Calculated properties

| Compound | Space group | System | Method | Remark | Result | experimental value |
|---|---|---|---|---|---|---|
| AuLiCl2 | P4/mmm, #123 | - | DFT (PBEsol) | - | average electron effective mass 0.27 m0 | - |
| Ni2Co | P-3m1, #164 | under +6.75% shear between [1-100] and [0001] | r2SCAN+rVV10 | - | average DOS within approximately ±0.2 eV of the Fermi level 1.004 states/eV per atom; average Fermi velocity 3.584 10⁵ m/s; spin polarization near E_F -72.65 %; maximum local spin moment 1.921 Bohr magnetons | - |
| AlAg2Li | P4/mmm, #123 | P4/mmm configuration, 67% heteroatomic pairs | PBEsol+D3(BJ) | doubtful | average DOS within approximately ±0.4 eV of the Fermi level 0.238 states/eV per atom | - |
| AgCo4Rh | P-6, #174 | biaxial ε_∥ = +1.5%, (10-10) plane | DFT (PBE) | - | average DOS within approximately ±0.2 eV of the Fermi level 0.879 states/eV per atom; spin polarization near E_F -69.34 %; maximum local spin moment 1.810 Bohr magnetons; strain energy 5.101 meV per atom; average in-plane stress (σ_xx + σ_yy)/2 (tensile > 0) 4.318 GPa | - |
| PbSrNa2S4 | I-42m, #121 | - | DFT (r2SCAN) | - | harmonic average of the effective mass of holes over crystal directions 1.324 m0 | - |
| wurtzite InP | - | - | DFT (r2SCAN) | - | bulk modulus 68 GPa | InP (cubic, F-43m): bulk modulus 71 GPa |
| GaSc2N3 | Immm, #71 | lattice parameters set to Sc2InN3 values | DFT (PBE) | - | calculated band gap 0.86 eV | - |
| Al3In3Sc2N8 | Cmm2, #35 | - | DFT (PBE) | - | static relative permittivity 11.7 | - |